Calculated properties

Formula; Symmetry; System; Theory; Remark; Result
gas-phase dissociation acnac⁻ → CH3NCCHC(O)CH3⁻ + CH3; -; parent molecule: the neutral radical of the 4-methylamino-3-penten-2-onato ligand; ωB97M-V//ωB97X-D3(BJ); not checked against measurements; ΔE of dissociation at 0 K 3.63 eV
an O vacancy with added 2 H near the interface of amorphous HfO2 on amorphous InGaZnO4; -; 5.7 Å into the amorphous HfO2 from interface 1; hybrid DFT (HSE06); "one site in one model; one charge is only metastable; this method missed its lab check"; trap energy E_T − E_V for the +2/0 transition, with respect to the a-InGaZnO4 valence band 3.74 eV
P42/nmc ZrO2 containing 3.12 cation% Si and non-compensating O vacancies on 3.12% of the O sublattice; -; zero external stress, random alloy modelled by one Zr31SiO62 SQS; DFT-PBEsol; not checked against measurements; orientationally averaged ε_∞ 6.03
alpha-B2O3; P3121; -; optB88-vdW//rev-vdW-DF2; "not checked against measurements; has imaginary modes"; formation energy (from α-boron and O₂ gas) -2.56 eV per atom
3C-SiC; -; interstitial Ni, neutral charge state, defect density 1×10²⁰ cm⁻³; PBEsol (partly with r²SCAN force constants) + T-matrix and Boltzmann transport; "the same calculation in r2SCAN missed its lab check; may not be converged in the phonon mesh"; lattice thermal conductivity at room temperature with defect scattering from force-constant changes only (defect mass neglected) 336 W/m·K
atomic H on the stepped Mo(321) surface; -; 1.8 H atoms/nm², most stable site; rev-vdW-DF2; this method missed its lab check on pure metals; adsorption energy of H relative to ½ H2(g) (negative = exothermic) -0.75 eV
Ir; Fm-3m; interstitial P; RPBE; not checked against measurements; defect formation energy relative to the lowest-energy P site 1.76 eV
the gas-phase dissociation CH2=C=CH2⁺ → CH2C≡CH + H⁺; -; parent molecule: allene; ωB97M-V//ωB97X-D3(BJ); not checked against measurements; ΔE of dissociation at 0 K 7.89 eV
wurtzite AlN co-doped with Li (8.33% of cation sites) and P (8.33% of cation sites); -; zero external stress, random alloy modelled by one Al40Li4P4N48 SQS; DFT (LDA); the same calculation in r2SCAN+rVV10 missed its lab check; "optical dielectric constant normal to the c-axis 4.60; extraordinary component of the high-frequency dielectric tensor, E ∥ c 4.88"
initially bare Si0.5Ge0.5(100), with buckled dimers (p(2×2)), after adsorbing 9.8 Br per nm²; -; removal of one surface atom as GeBr(g), 1.23 nm² slab cell; rev-vdW-DF2//r²SCAN+rVV10; "not checked against measurements; a rebuilt layer, which a real surface needn't reach; an upper bound; one random arrangement of the alloy"; ΔE_removal at the most favorable site found, with any ligands drawn from the surface 3.55 eV
monoclinic (P21/c) HfO2 with Mg on 3.12% of the cation sites and compensating vacancies on 1.56% of the O sites; -; stress-free, one quasi-random Hf31MgO63 cell; HSE06 on r²SCAN+rVV10 geometries; not checked against measurements; theoretical band gap E_g (counting any defect levels) 5.60 eV
low-density a-InGaZnO4 (ρ = 5.53 g/cm³); -; "O atom (bonded to 1 In, 1 Ga and 2 Zn; 2.71 Å from the defect) at an O vacancy (charge 0; the missing O was bonded to 1 In, 1 Ga and 1 Zn; nearest metals Zn at 1.4 Å, Ga at 1.7 Å, In at 1.9 Å, Zn at 2.8 Å and Zn at 3.4 Å)"; DFT (r2SCAN); "not checked against measurements; a learned potential made the glass; with the core hole its sign may differ"; "initial-state chemical shift of the O 1s binding energy from its mean in the defect-free film 0.10 eV; initial-state ΔBE(O 1s) vs. the same atom without the defect 0.14 eV"
a Si dangling bond (backed by three Si) near the interface of SiO2 on Si0.75Ge0.25(001) strained to Si; -; 0.8 Å into the Si0.75Ge0.25 from interface 2, total charge 0, reaction: Si-H + H2O → Si-OH + H2; r²SCAN+rVV10 + transition-state theory with a kT/h prefactor; "one path at one site in one model; not checked against measurements"; "common logarithm of the forward rate coefficient in s⁻¹, with zero-point correction, at 125 °C -0.6; common logarithm of the forward rate coefficient in s⁻¹, with zero-point correction, at 400 °C 5.2; log10 k_r (s⁻¹, ZPE-corrected, T = 125 °C) -4.5; log10 k_r (s⁻¹, ZPE-corrected, T = 400 °C) 2.8"
interstitial H in amorphous In-Ga-Zn oxide (In:Ga:Zn = 1:3:6); -; mean over samples; DD-PBE0; "a learned potential made the glass; not checked against measurements"; depth of the (+1/-1) level below the conduction band edge with each charge state at its most stable site and only the hydride counted at -1 -0.06 eV
ZnO; -; F-S pair (F_O–S_O), defect charge of +1; DFT (r2SCAN); -; "Bader charge of one Zn atom 3.6 Å from the defect center 1.28 e; Bader charge of one O atom 3.9 Å from the defect center -1.28 e; ⟨q_Bader⟩ over 2 O atoms at 4.2 Å from the defect centre -1.27 e; Bader charge of one O atom 4.5 Å from the defect center -1.27 e; Bader charge of one O atom 4.6 Å from the defect center -1.27 e"
clean Ru(0001); -; "surface Ru atom (bonded to 9 Ru, and to O of the adsorbate; level with the adsorbate-free surface's top heavy atom; one of 2 alike) beside intact adsorbed HCHO, areal coverage of 0.99 per square nanometer"; r²SCAN ΔSCF on r²SCAN+rVV10 geometries; -; "Ru 3d5/2 XPS peak position on a Fermi-referenced binding-energy scale calibrated with one measured line 279.80 eV; ΔE_B(Ru 3d5/2) relative to the substrate line -0.20 eV; initial-state contribution to the Ru 3d5/2 core-level shift relative to the substrate peak -0.12 eV; final-state (screening) contribution to the Ru 3d5/2 binding energy shift from the substrate line -0.08 eV"